Simulation summary

Within transition-state theory on CCSD(T)//PBE0-D3(BJ), the gas-phase reaction SnH3(OtBu) → SnH3(OH) + Me2C=CH2 (remark: not checked against measurements) is found to have a log10 of the high-pressure rate constant in s⁻¹ (200 °C) of -13.6, a log10 of the high-pressure rate constant in s⁻¹ (300 °C) of -8.7 and a log10 of the high-pressure rate constant in s⁻¹ (400 °C) of -5.3. a freestanding nanosheet of polar Pmn2_1-phase HfO2 with (011) faces and 5 cation layers (orientation given for a 3.4 × 5.1 × 3.8 Å bulk cell, fluorine added as F⁻ to the positive face and substituted for oxygen on the negative face, 1 per face per 43 Å² cell) was studied in r2SCAN+rVV10 (remark: not checked against measurements; includes the effect of the field from its faces' net charge; it may have no barrier to the lower form; only metastable), where its excess stress per face along the cell's 6.81 Å edge (positive if tensile) equals 3.49 N/m, its excess stress per face perpendicular to the cell's 6.81 Å edge (positive if tensile) equals 2.31 N/m and its magnitude of the shear excess stress per face along the cell's 6.81 Å edge equals 0.00 N/m. Within r2SCAN, wurtzite Al0.67Sc0.33N with Zn on 12.5% of the cation sites and compensating vacancies on 4.17% of the N sites (0 GPa, Al26Sc16Zn6N46 quasirandom supercell, single configuration) is found to have a static permittivity perpendicular to c (at fixed strain) of 10.07 and a static permittivity along c (at fixed strain) of 14.60. Within r2SCAN-D4//ωB97X-D3(BJ), H atom loss from gaseous PtH2 to form PtH (remark: not checked against measurements; includes a large, rough spin-orbit shift) is found to have a bond dissociation energy at 0 K of 3.20 eV. Manganese diffusing by the vacancy mechanism in ZrN (space group Fm-3m) (occupying the N lattice site, associated with a missing N atom) was studied in RPBE on r2SCAN geometries (remark: not checked against measurements; activation energies built on it missed their lab check), where its migration barrier (in all three dimensions) equals 2.22 eV and its top of the highest hop in which the guest moves (above the lowest guest-vacancy pair) equals 1.30 eV. An O atom (bonded to 3 Ga; 3.63 Å from the defect) at interstitial H (charge -1; as a hydroxyl; nearest metals Ga at 2.6 Å, Zn at 2.7 Å, Ga at 3.1 Å, Ga at 3.2 Å and Ga at 3.3 Å) in amorphous oxide of Ga and Zn in the atomic ratio 5:1 was studied in r2SCAN (remark: such values missed their lab check; a learned potential made the glass; metals trap two of the electrons, and in HSE06 such forms are almost never as stable as charge +1; includes a lasting rearrangement of the glass), where its quadrupole coupling C_Q of ¹⁷O equals 6.29 MHz and its field-gradient asymmetry η equals 0.42. Within rev-vdW-DF2, the reaction Ni(CH2CHCH2)(Cp)* → Ni(Cp)* + CH2CHCH2* on Si-terminated NiSi2(111) (remark: DFT didn't follow the whole path) is found to have a Ni-C distance in the transition state (breaking bond) of 2.82 Å, a magnitude of the transition state's imaginary frequency (rigid slab) of 89 cm-1, a net Bader charge on the adsorbate in the transition state of -0.74 e and a zero-point correction to the forward barrier of -0.05 eV. Within harmonic transition-state theory on rev-vdW-DF2, the fragmentation of adsorbed Al(CH3)2 into Al(CH3) and CH3 adspecies on Al-terminated Al3Ta(110) (remark: this method missed its lab check on barriers; no saddle was found on the path) is found to have a log10 of the forward rate constant in s⁻¹ (200 °C) of 11.1, a log10 of the forward rate constant in s⁻¹ (300 °C) of 11.7, a log10 of the forward rate constant in s⁻¹ (400 °C) of 12.2 and a log10 of the backward rate constant in s⁻¹ (300 °C, per site at unit coverages) of 13.1. the gas-phase protolysis CuCl + (CH3)3CNH2 → Cu((CH3)3CNH) + HCl was studied in collision-limit rate theory on ωB97M-V//ωB97X-D3(BJ) (remark: this method missed its lab check on rates; no saddle was found, and the real rate may be far lower; the pair may be trapped as a complex), where its log10 of an upper bound on the reaction probability per collision (100 °C, high-pressure limit) equals -19.8, its log10 of an upper bound on the reaction probability per collision (200 °C, high-pressure limit) equals -15.7, its log10 of an upper bound on the reaction probability per collision (300 °C, high-pressure limit) equals -13.0 and its log10 of an upper bound on the reaction probability per collision (400 °C, high-pressure limit) equals -11.1. Within HSE06 on r2SCAN geometries, an O atom (bonded to 2 In and 1 Ga; 2.79 Å from the defect) at an O vacancy holding one H (charge -1; as H on metal; the missing O was bonded to 4 In; nearest metals In at 2.0 Å, In at 2.1 Å, In at 2.2 Å, In at 2.8 Å and Ga at 3.3 Å) in amorphous In-Ga oxide (In:Ga = 1:2) (remark: such values missed their lab check; a learned potential made the glass; metals trap two of the electrons, and in HSE06 such forms are almost never as stable as charge +1) is found to have a quadrupole coupling C_Q of ¹⁷O of 4.95 MHz. Within r2SCAN+rVV10//rev-vdW-DF2, the reaction Al(acac)(CH3)* → Al(acac)* + CH3* on Al-terminated θ-CuAl2(001) (acac: acetylacetonate) (remark: the same calculation in rev-vdW-DF2 missed its lab check) is found to have an activation barrier from the adsorbed reactant of 1.46 eV. the reaction CH2* → CH* + H* on Ru/Si-terminated CsCl-type RuSi(110) was studied in harmonic transition-state theory on RPBE//rev-vdW-DF2, where its log10 of the forward rate constant in s⁻¹ (200 °C) equals 10.7, its log10 of the forward rate constant in s⁻¹ (300 °C) equals 11.2, its log10 of the forward rate constant in s⁻¹ (400 °C) equals 11.5 and its log10 of the backward rate constant in s⁻¹ (300 °C, per site at unit coverages) equals 11.2.